Within DFT (PBEsol), the (001) face of TiTa$_2$N$_3$ in #139 (slab thickness = 13.0 Å) is found to have a density of electronic states g(E) within roughly 0.2 eV on either side of the Fermi level of 0.439 states/eV per atom.
Within DFT (PBE), the (010) surface of Pt2GeSi in Pmc21 (18.3 Å film) is found to have a density of electronic states g(E) within roughly 0.2 eV on either side of the Fermi level of 0.411 states/eV per atom.
Within DFT (PBEsol), the (110) face of AgNiCuAl in #99 (slab thickness = 4.1 Å) (remark: doubtful) is found to have a density of electronic states g(E) within roughly 0.2 eV on either side of the Fermi level of 0.477 states/eV per atom.
Within DFT (PBE), the (001) face of WMo$_2$Si$_6$ in #71 (slab thickness = 9.6 Å) is found to have a density of electronic states g(E) within roughly 0.2 eV on either side of the Fermi level of 0.498 states/eV per atom.
Within r2SCAN+rVV10, Mo$_3$Al in #71 is found to have a density of electronic states g(E) within roughly 0.2 eV on either side of the Fermi level of 0.721 states/eV per atom and a mean Fermi speed of 3.909 10⁵ m/s.
Within DFT (PBEsol), the (11$\bar{2}$0) face of CrHf$_2$CN$_2$ in #156 (slab thickness = 9.5 Å) is found to have a density of electronic states g(E) within roughly 0.2 eV on either side of the Fermi level of 0.295 states/eV per atom, a spin polarization near E$_F$ of -8.36 % and a maximum local spin moment of 1.564 Bohr magnetons.
A slab model of the (0001) surface of ruthenium (Ru) (thickness ~11 Å, Mo replacing the outermost Ru atoms) was studied in LDA (VWN), where its density of electronic states g(E) within roughly 0.2 eV on either side of the Fermi level equals 1.152 states/eV per atom.
titanium monoxide (TiO) in #189 was studied in DFT-LDA (remark: doubtful), where its density of electronic states g(E) within roughly 0.2 eV on either side of the Fermi level equals 0.155 states/eV per atom.
Within rev-vdW-DF2, the (100) face of Mn$_2$InB$_2$ in #65 (slab thickness = 4.3 Å) (remark: doubtful) is found to have a density of electronic states g(E) within roughly 0.2 eV on either side of the Fermi level of 1.438 states/eV per atom.
Within DFT (PBEsol), the (010) face of ZrTiNbN$_3$ in #44 (slab thickness = 6.6 Å) is found to have a density of electronic states g(E) within roughly 0.2 eV on either side of the Fermi level of 0.357 states/eV per atom.
A free-standing 2D crystal of TiSSe in #156 (thickness of 2 layers) was studied in DFT-LDA, where its density of electronic states g(E) within roughly 0.2 eV on either side of the Fermi level equals 0.256 states/eV per atom.
Within vdW-DF, the (001) face of silver (Ag) in #225 (slab thickness = 6.1 Å) is found to have a density of electronic states g(E) within roughly 0.2 eV on either side of the Fermi level of 0.380 states/eV per atom.
The (11-20) surface of HfMoC in P3m1 (7.8 Å film) was studied in DFT (PBE), where its density of electronic states g(E) within roughly 0.2 eV on either side of the Fermi level equals 0.780 states/eV per atom.
A slab model of the (010) surface of titanium monosilicide (TiSi) (thickness ~13 Å, Zr replacing the outermost Ti atoms) was studied in DFT (PBE), where its density of electronic states g(E) within roughly 0.2 eV on either side of the Fermi level equals 0.658 states/eV per atom.
Within DFT-LDA, YScCl$_2$ in #10 is found to have a density of electronic states g(E) within roughly 0.2 eV on either side of the Fermi level of 1.098 states/eV per atom.
The (110) surface of TiNbSi4 in F222 (8.3 Å film) was studied in r2SCAN meta-GGA, where its density of electronic states g(E) within roughly 0.2 eV on either side of the Fermi level equals 0.476 states/eV per atom.
Within optB88-vdW, the (100) face of Sr$_2$Pb$_3$ in #127 (slab thickness = 12.6 Å) is found to have a density of electronic states g(E) within roughly 0.2 eV on either side of the Fermi level of 0.569 states/eV per atom.
Within r2SCAN+rVV10, the (001) surface of Zr2TiN3 in I4/mmm (20.3 Å film) is found to have a density of electronic states g(E) within roughly 0.2 eV on either side of the Fermi level of 0.354 states/eV per atom.
Within DFT (PBEsol), the (100) face of NbMo in #10 (slab thickness = 3.7 Å) is found to have a density of electronic states g(E) within roughly 0.2 eV on either side of the Fermi level of 1.150 states/eV per atom.
A (100) film of Pd2InSb (about 8 Å thick (on the ordered crystal's own axes), with Al for the outermost In) was studied in DFT (PBE), where its density of electronic states g(E) within roughly 0.2 eV on either side of the Fermi level equals 0.416 states/eV per atom.
Within DFT (PBEsol), the (11$\bar{2}$0) face of Pt$_2$NiCuAl$_5$ in #156 (slab thickness = 6.1 Å) is found to have a density of electronic states g(E) within roughly 0.2 eV on either side of the Fermi level of 0.520 states/eV per atom.
Within WC, a slab model of the (110) surface of NiFe (thickness ~10 Å, Mn replacing the outermost Fe atoms) is found to have a density of electronic states g(E) within roughly 0.2 eV on either side of the Fermi level of 0.753 states/eV per atom and a maximum local spin moment of 3.848 Bohr magnetons.
The (10-10) surface of hcp Al in P63/mmc (14.8 Å film) was studied in PW91 (remark: doubtful), where its density of electronic states g(E) within roughly 0.2 eV on either side of the Fermi level equals 0.450 states/eV per atom.
The (111) face of fcc gold (slab thickness = 12.0 Å) was studied in WC, where its density of electronic states g(E) within roughly 0.2 eV on either side of the Fermi level equals 0.318 states/eV per atom.